Simulation summary

Crystal	Space group	System	Theory	Remark	Calculated E$_{gap}$ [eV]	expt.
ScPd$_{2}$Ga	P6$_{3}$/mmc	-	LDA	-	0.00	-
NaAg4Br5	I4/mmm	+1.6% biaxial strain in the (001) plane	HSE06	-	2.25	-
Zr4In	I4/m	-	optB88-vdW	-	0.00	-
Ca$_{3}$GeO$_{5}$	P$\bar{4}$3m	using the Sr$_{3}$GeO$_{5}$ cell parameters	r2SCAN+rVV10	-	2.65	-
Mn3HgTe4	R3m	-	r2SCAN+rVV10	not the ground state	0.45	-
Ca3Al4Zn2	P-62m	on the lattice of Ca3Al4Sn2	PBEsol	-	0.00	-
FeNi$_{4}$	Immm	under biaxial strain of -1.5% in the (100) plane	PBEsol+DMFT	-	0.00	-
GaInBi$_{2}$	R3m	-	vdW-DF3-opt2	-	0.00	-
CrB-type YGe	-	-	LDA	-	0.00	band gap 0 eV (metallic, no gap)
MgAl$_{2}$HfN$_{4}$	P2/m	-	MS0	-	1.16	-
AgGaTe$_{2}$	P3m1	using the InGaTe$_{2}$ cell parameters	rVV10	-	0.00	unstrained AgGaTe2 (chalcopyrite, I-42d): band gap 1.31 eV (300 K, direct)
Sr$_{2}$AlNbO$_{6}$	Fm$\bar{3}$m	under biaxial strain of -1% in the (110) plane	GLLB-SC	-	5.43	-
Ba$_{2}$Sr$_{2}$AsSbBr$_{2}$	P2/m	-	LDA	-	0.86	-
HfSeH$_{2}$	R$\bar{3}$m	-	DD-r2SCANH	-	1.47	-
Ca$_{8}$Pd$_{3}$Au	P422	-	HSE06	-	0.00	-
In$_{2}$SiS	R$\bar{3}$m	-	PBEsol	-	0.00	-